Computed values

Sn2SiGe2 (R3m), +2.4% biaxial strain in the (0001) plane by revTPSS -> mean density of states in a window of roughly ±0.2 eV centred on E<sub>F</sub> 0.087 states/eV per atom, strain energy 10.04 meV atom⁻¹, average in-plane stress (tensile positive) 2.426 GPa
MgCr2TaO6 (R3), on the lattice of MgV2TaO6 by PBEsol -> mean density of states in a window of roughly ±0.2 eV centred on E<sub>F</sub> 0.398 states/eV per atom, near-E<sub>F</sub> spin polarization -8.97 %, maximum spin magnetic moment on a single atom 2.416 Bohr magnetons